First-principles data

Formula	Symmetry	System	Method	Remark	Result
Li4IrO4	No. 87	(101) facet, 9.8 Å film	r²SCAN+D3(BJ)-ATM	not the ground state	largest spin moment on one atom 1.461 μB
Sc5SiSeS3	No. 8	-	PET-MAD-S 1.6 (machine-learned potential)	-	shear modulus (Hill average) 60.80 GPa; Young's modulus (Hill average) 148.0 GPa; energy of mixing from Sc5SiSe4 and Sc5SiS4 in the I4/m structure 7.676 meV/atom; Poisson's ratio (Hill average) 0.217; longitudinal speed of sound in a polycrystal 6.688 km/s; transverse speed of sound in a polycrystal 4.019 km/s
ordered WSe0.5Te1.5	No. 8	2D slab, 1 layer	HSEsol	doubtful	ionization potential 5.0 eV
LiMgPtSb	F-43m	-	PET-OMAD-S (machine-learned potential)	-	energy of formation -0.6 eV per atom
Sc6Ga2O	No. 225	neutral oxygen monovacancy, 36-atom cell, from the pure elements	r2SCAN	-	defect formation energy 6.5 eV
LaIrZn	No. 74	-	PBEsol	-	bulk modulus 110 GPa
LiVSi2O6	No. 15	(001) facet, 4.9 Å film	HSE06	-	ionization potential 7.0 eV
CdIn2O4	No. 141	-	r²SCAN+D3(BJ)	-	computed widest gap near the Fermi level 1.603 eV; computed gap between filled and empty levels 1.603 eV
Y4SbBi3	No. 13	-	PBEsol	-	density of states within about 0.4 eV of the Fermi level 0.164 states/eV per atom
NbVN2	Imm2	-	MACE-MPA-0 (machine-learned potential)	-	lowest optical phonon at the zone centre (negative if imaginary) 201.1 cm⁻¹
Ag7Cu2	No. 2	(100) facet, 9.3 Å film	r²SCAN+SOC	doubtful: it includes the strain energy of another functional's geometry	surface energy 1.1 J/m²
BaPd4B	No. 62	neutral palladium interstitial, 24-atom cell, from the pure elements	PBEsol	-	defect formation energy 2.5 eV